Formula	Case	Functional	Remark	Result
interstitial O near the interface of SiO2 on the polar faces of Al0.25Ga0.75N	0.5 Å into the amorphous SiO2 from interface 2, the N face, (000-1), of Al0.25Ga0.75N against SiO2, bonded to 1 Ga + 1 Si at charge +2, bonded to 1 Ga + 1 Si at charge -2	HSE06	one site in one model; a metastable level; includes a wider rearrangement of the stack; an unsure charge correction; its depth differs with its charge; this method missed its lab check	ε(-1/-2) − E_VBM, Al₀.₂₅Ga₀.₇₅N 1.02 eV; depth of the (-1/-2) level below the Al₀.₂₅Ga₀.₇₅N conduction band minimum 2.69 eV; trap energy ET − EV for the -1/-2 transition, with respect to the a-SiO₂ valence band 1.88 eV; Ec − E(-1/-2), amorphous SiO₂ 5.60 eV
an N vacancy with added 2 H near the interface of Si3N4 on the polar faces of Al0.25Ga0.75N	1.4 Å into the Al0.25Ga0.75N from interface 1, the metal face, (0001), of Al0.25Ga0.75N against Si3N4	r2SCAN	one site in one model; one charge is only metastable; its depth differs with its charge; the same calculation in HSE06 missed its lab check	ε(+1/0) − E_VBM, Al₀.₂₅Ga₀.₇₅N 3.06 eV
near-interfacial nitrogen vacancy in the Al₂O₃/Al₀.₂₅Ga₀.₇₅N(0001) system	Ga-face Al₀.₂₅Ga₀.₇₅N(0001)/Al₂O₃, interface no. 1, 1.5 Å on the Al₀.₂₅Ga₀.₇₅N side	TASK	one site in one model; the defect moves or rebonds away from this site; includes a wider rearrangement of the stack; an unsure charge correction; the same calculation in HSE06 missed its lab check	ε(+3/+1) − E_VBM, Al₀.₂₅Ga₀.₇₅N 1.93 eV